Crystal & Space group & System & Method & Remark & (0/2-) transition level above the valence band [eV] & Pressure derivative of the (0/-2) level position above the valence-band maximum [meV/GPa] & Pressure coefficient of E$_C$ − ε(0/-2) [meV/GPa] \\
\hline
HfZrO4 & Pc & Y on Zr's site next to interstitial H, an ordered alloy, in its lowest form at each charge & DFT-r2SCAN & not checked against measurements & 3.21 & 5 & 8 \\